Simulation summary

We ran HISS on an N vacancy near the interface of Si2N2O on Si(001) (0.4 Å into the amorphous Si2N2O from interface 1, at a site bonded to 3 Si) (remark: one site in one model; shallow levels aren't counted) and found that its most stable charge state over the full Si bandgap is 1 e.